Simulation summary

crystal & symmetry & theory & calculated least direct gap [eV] & calculated band gap with spin-orbit coupling [eV] \\
\hline
K3Mg2US6 & C2/m & r2SCAN meta-GGA & 1.54 & 1.30 \\